Calculated properties

Crystal, Space group, System, Functional, Remark, Surface energy [J/m²]
Ga2GeSe, I-42d, "(1 1 0) surface plane, 10.1 Å thick film", optB86b-vdW, doubtful: it includes the strain energy of another functional's geometry, 0.67